Calculated properties

[optB86b-vdW on r2SCAN geometries] RuAl (Pm-3m, #221), Ca substituting for Al (Ca(Al)) (remark: not checked against measurements): Ca impurity formation energy, referenced to bulk Ca and bulk Al = 3.28 eV
[r2SCAN ΔSCF on r2SCAN+rVV10 geometries] hydroxylated α-Al2O3(0001) surface with 5.1 terminal and 5.1 bridging OH groups per nm², surface O atom (bonded to 2 H and Al; donating an H bond to Cl; level with the adsorbate-free surface's top heavy atom; one of 2 alike) beside reacted HCl (split into Cl (with no bond to the surface) and H (on O)), surface concentration Γ = 0.73 nm⁻² (remark: its lab check passed, but had no case like this; other products may be lower): O 1s core-level binding energy (CLBE, from the surface's pre-adsorption vacuum level, aligned to one measured peak) = 540.49 eV, O 1s binding energy shift relative to the substrate peak = 3.97 eV, initial-state contribution to the O 1s core-level shift relative to the substrate peak = 2.68 eV, O 1s final-state shift vs. the substrate line = 1.29 eV
[r2SCAN+rVV10] unsupported (0001) nanosheet of 6 cation layers taken from the wurtzite polymorph of ZnO (P6_3mc), adsorption of OH⁻ at the positive polar face and H⁺ at the opposite face, each at an areal density of 1 per 36 Å², 2×2 cell (remark: not checked against measurements): average bond distance in metal layer 1 counting from the positively polarised surface = 1.959 Å, average bond distance in metal layer 2 counting from the positively polarised surface = 1.952 Å, average bond distance in metal layer 3 counting from the positively polarised surface = 1.949 Å, average bond distance in metal layer 4 counting from the positively polarised surface = 1.949 Å, average bond distance in metal layer 5 counting from the positively polarised surface = 1.949 Å, average bond distance in metal layer 6 counting from the positively polarised surface = 1.929 Å
[LAK on r2SCAN geometries] a-In–Ga–Zn–O with cation ratio In:Ga:Zn = 2:3:1, O atom (bonded to 4 In; 3.87 Å from the defect) at interstitial H (charge +1; as a hydroxyl; nearest metals Ga at 2.5 Å, Ga at 2.6 Å, Ga at 2.6 Å, Zn at 2.7 Å and In at 2.8 Å) (remark: such values missed their lab check; a learned potential made the glass): ¹⁷O C_Q = -1.62 MHz